DFT (PBEsol) run on CsCl-type IrAl(110) slab, 10.6 Å film finished: WF = 5.14 eV
DFT (PBE) run on monoclinic Ge3C2 (space group Cm) finished: electronic DOS in a window of about ±0.4 eV centered on the Fermi energy = 0.203 states/eV per atom
MACE-MPA-0 (machine-learned potential) run on tetragonal Pb2SSe (space group P4mm), Sn replacing Pb (Sn(Pb)) (next to 2 S and 4 Se), 1 in 16 finished: substitutional energy = 0.24 eV
r2SCAN meta-GGA run on hexagonal WRu (space group P-6m2), neutral W-on-Ru antisite (W(Ru)), 36-atom cell finished: electronic DOS in a window of about ±0.4 eV centered on the Fermi energy = 0.881 states/eV per atom
SevenNet-l3i5 (machine-learned potential) run on Cs2AgAuO2 (space group Fmmm) finished: formation energy per atom = -0.82 eV atom⁻¹
SevenNet-l3i5 (machine-learned potential) run on trigonal CsTlI2(10-10) slab (space group P-3m1), 9.0 Å film finished: E_surf = 0.06 J m-2
DFT (PBE) run on monoclinic Al3As2Sb (space group Cm), Ge replacing Al (Ge(Al)) (next to 3 As and 1 Sb), 1 in 15 finished: a = 7.242 Å, lattice parameter b = 12.53 Å, cell parameter along the c axis = 4.196 Å, mean distance between the dopant and its 4 nearest neighbours = 2.634 Å, relative change in mean atomic volume = 0.885 %
PET-OMat-S (machine-learned potential) run on monoclinic W2MoPtTe8 (space group Pm) (remark: doubtful: it includes the strain energy of another functional's geometry) finished: mixing energy relative to WMoTe4 and WPtTe4 in the P21/m structure = 45.28 meV atom⁻¹
r2SCAN meta-GGA run on orthorhombic BiPO4 (bismuth orthophosphate) (space group Cmcm), (100) surface, 10.5 Å film finished: conduction band minimum below the vacuum level = 3.95 eV
DFT (PBEsol) run on anti-Th3P4-type La4Sb3, Pb replacing Sb (Pb(Sb)), 16.7% Pb (remark: doubtful) finished: electronic DOS in a window of about ±0.4 eV centered on the Fermi energy = 0.887 states/eV per atom
DFT (PBEsol) run on trigonal Al2PSb(11-20) slab (space group P3m1), 8.2 Å film finished: conduction band minimum below the vacuum level = 3.92 eV
DFT (PBEsol) run on monoclinic PtNiGeSi (space group P2_1/m) finished: computed E_gap = 0.00 eV